{"compound": "an N dangling bond (backed by two Si) with S in place of the N near the interface of Si3N4 on the polar faces of GaN", "system": "5.4 Å into the amorphous Si3N4 from interface 1, the Ga face, (0001), of GaN against Si3N4", "method": "DFT-HSE06", "remark": "one site in one model; shallow levels aren't counted", "stable charge state at the VBM of GaN [e]": 1, "most stable defect charge when the Fermi energy is at the bottom of the GaN conduction band [e]": 0.00}
{"compound": "interstitial H at the interfaces of SiO2 on both polar surfaces of GaN", "system": "1.5 Å into the amorphous SiO2 from interface 1, the Ga face, (0001), of GaN against SiO2, bonded to 1 O at charge +1, bonded to 1 Ga at charge -1", "method": "DFT-r2SCAN", "remark": "one site in one model; shallow levels aren't counted", "stable charge state at the VBM of GaN [e]": 1, "most stable defect charge when the Fermi energy is at the bottom of the GaN conduction band [e]": -1}